Calculated properties

formula	space group	case	functional	remark	result
tungsten carbide	P-6m2, no. 187	self-supporting film (orientation (10-10), thickness 3.03 nm), asymmetric slab of 24 atomic layers, C-terminated top surface, T = 300 K, transport along [0001], projected onto atomic spheres	r²SCAN	magnetic here, unlike the bulk, perhaps spuriously; functionals differ widely on its moments; another spin state competes	relative contribution of atomic layer 7 from the top (carbon) to the ballistic conductance 0.8 %; relative contribution of atomic layer 8 from the top (tungsten) to the ballistic conductance 4.3 %; relative contribution of atomic layer 9 from the top (carbon) to the ballistic conductance 0.7 %; relative contribution of atomic layer 10 from the top (tungsten) to the ballistic conductance 4.2 %; relative contribution of atomic layer 11 from the top (carbon) to the ballistic conductance 0.7 %; relative contribution of atomic layer 12 from the top (tungsten) to the ballistic conductance 4.4 %
OsSi	Pm-3m	free-standing 0.81 nm diameter [100] nanowire, 12 atoms per repeat, as Os6Si6, 300 K, current along the wire, by projection on atomic spheres	r²SCAN	magnetic here, unlike the bulk, perhaps spuriously; functionals differ widely on its moments; its moments gain little, and may vanish with more k-points	ballistic conductance projected onto the under-coordinated atoms, normalised to the total 86.0 %
iridium	Fm-3m, no. 225	self-supporting film (orientation (111), thickness 5.12 nm), 23 atomic layers thick, [10-1] transport at 300 K, states projected onto atom-centered spheres	r²SCAN	-	fraction of the ballistic conductance carried by layer 1 from the top 5.5 %; fraction of the ballistic conductance carried by layer 2 from the top 4.7 %; fraction of the ballistic conductance carried by layer 3 from the top 4.0 %; fraction of the ballistic conductance carried by layer 4 from the top 4.1 %; fraction of the ballistic conductance carried by layer 5 from the top 4.2 %; fraction of the ballistic conductance carried by layer 6 from the top 4.3 %
ruthenium	P63/mmc, no. 194	self-supporting film (orientation (10-10), thickness 1.17 nm), 10 atomic planes, Ru termination top and bottom with bulk-truncated d_12 = 0.78 Å, ordered F adsorption on the top side, coverage 8.7 atoms/nm², 300 K, I ∥ [1-210], site-projected within atomic spheres	r²SCAN	magnetic here, unlike the bulk, perhaps spuriously; functionals differ widely on its moments	fraction of the ballistic conductance carried by layer 6 from the top 8.3 %; fraction of the ballistic conductance carried by layer 7 from the top 7.9 %; fraction of the ballistic conductance carried by layer 8 from the top 9.3 %; fraction of the ballistic conductance carried by layer 9 from the top 11.5 %; fraction of the ballistic conductance carried by layer 10 from the top 11.1 %
Al3Ir	P63/mmc, no. 194	unsupported nanowire of diameter 0.85 nm with its axis along [2-1-10], made, wire stoichiometry Al12Ir4, 16-atom 1D unit cell, axial current, 300 K, resolved by projection on spheres around the atoms	r²SCAN	partly reconstructed from the ideal cut	ballistic conductance projected onto the under-coordinated atoms, normalised to the total 97.0 %
titanium aluminide	P4/mmm, no. 123	unsupported nanowire of diameter 0.93 nm with its axis along [110], made, 4-atom-cell indexing, 12-atom period of composition Al6Ti6, T = 300 K, transport along the wire axis, atomic-sphere projection	r²SCAN	a lower magnetic state may have been missed; magnetic here, unlike the bulk, perhaps spuriously	ballistic conductance projected onto the under-coordinated atoms, normalised to the total 85.0 %
TaP	I41md	free-standing 1.14 nm thick (001) film, 8 atomic layers, unlike faces with the top one Ta-terminated, with 9 F atoms/nm² adsorbed in an ordered layer on the top face, 300 K, current along the more conductive in-plane <100> axis, by projection on atomic spheres	r²SCAN	-	relative contribution of atomic layer 6 from the top (phosphorus) to the ballistic conductance 1.9 %; relative contribution of atomic layer 7 from the top (tantalum) to the ballistic conductance 11.8 %; relative contribution of atomic layer 8 from the top (phosphorus) to the ballistic conductance 8.2 %
niobium disilicide	P6222, no. 180	self-supporting film (orientation (10-11), thickness 0.78 nm), 20 atomic planes, both surfaces truncated at the Si plane 0.67 Å above the next Si plane, current in the [1-210] direction at 300 K, site-projected within atomic spheres	r²SCAN	partly reconstructed from the ideal cut	relative contribution of atomic layer 1 from the top (silicon) to the ballistic conductance 1.9 %; relative contribution of atomic layer 2 from the top (silicon) to the ballistic conductance 3.0 %; relative contribution of atomic layer 3 from the top (silicon) to the ballistic conductance 1.9 %; relative contribution of atomic layer 4 from the top (silicon) to the ballistic conductance 1.1 %; relative contribution of atomic layer 5 from the top (niobium) to the ballistic conductance 11.2 %; relative contribution of atomic layer 6 from the top (niobium) to the ballistic conductance 18.6 %
cobalt monosilicide	P213, no. 198	self-supporting film (orientation (100), thickness 1.75 nm), 32-atomic-layer slab, both sides Co/Si-terminated and cleaved 0.87 Å above the next Co/Si plane, top side covered by an ordered H overlayer (5.2 atoms nm⁻²), at 300 K, current parallel to the more conductive in-plane <100> axis, atomic-sphere projection	r²SCAN	magnetic here, unlike the bulk, perhaps spuriously; functionals differ widely on its moments	relative contribution of adsorbed hydrogen to the ballistic conductance 0.1 %; relative contribution of atomic layer 1 from the top (cobalt) to the ballistic conductance 4.6 %; relative contribution of atomic layer 2 from the top (silicon) to the ballistic conductance 0.6 %; relative contribution of atomic layer 3 from the top (silicon) to the ballistic conductance 1.3 %; relative contribution of atomic layer 4 from the top (cobalt) to the ballistic conductance 8.7 %; relative contribution of atomic layer 5 from the top (cobalt) to the ballistic conductance 6.5 %